{"compound": "Co(CH₂CHCH₂)(CO)₃* → Co(CH₂CHCH)(CO)₃* + H* on Si-precovered Co/Si-terminated CoSi(100) (14.1 Si/nm²)", "system": "slab cell with a surface area of 1.56 nm²", "method": "optB88-vdW//rev-vdW-DF2", "remark": "the same calculation in rev-vdW-DF2 missed its lab check on clean surfaces' barriers; the surface itself rearranges", "activation energy (Ea) relative to the adsorbed reactant state [eV]": 1.01}
{"compound": "aqueous Si(OH)₂F-OSi(OH)₃ + H₃PO₄ reaction (Si–O cleavage, SiO₂ cluster model)", "system": "with 4 extra explicit water molecules and 1 M etchant, via an associative route other than the lowest route identified", "method": "ωB97M-V/SMD//B3LYP-D4", "remark": "this method missed its lab check", "maximum Gibbs energy rise from the reactants or any minimum to a later transition state at 25 °C [kJ mol⁻¹]": 69.5}
{"compound": "zinc-blende ZnSe", "system": "copper replacing zinc, spin magnetic moments of 1 and 0 μB in charge states 0 and -1, respectively", "method": "HSE06 + one-dimensional multiphonon theory", "remark": "from an extrapolated curve; other routes probably dominate; such values missed their lab check badly, and real capture can be far faster", "direct multiphonon-emission cross section for valence-band hole capture at 300 K, q = -1 [cm²]": 4.1e-17, "direct multiphonon-emission cross section for valence-band hole capture at 150 K, q = -1 [cm²]": 1.3e-18, "direct multiphonon-emission cross section for valence-band hole capture at 450 K, q = -1 [cm²]": 3.1e-16, "direct multiphonon hole capture coefficient at 300 K for the defect in charge state -1 [cm³/s]": 5e-10, "apparent activation energy Eσ for hole capture at charge -1, from the cross-section near 300 K [eV]": 0.14}
{"compound": "monoclinic ZrO2", "space_group": "P21/c", "system": "Sc on Zr's site next to interstitial H, charge -1, spin 1/2, about C1 symmetry, nucleus: O with 1 H at 0.98 Å, 1 Sc at 2.14 Å and 2 Zr at 2.22 to 2.24 Å, 2.22 Å from the atom with the most spin", "method": "r2SCAN on HSE06 geometries", "remark": "this charge is never the stable one", "oxygen-17 quadrupole coupling constant (QCC) [MHz]": -6.38, "Voronoi spin population of the atom [electrons]": 0.025}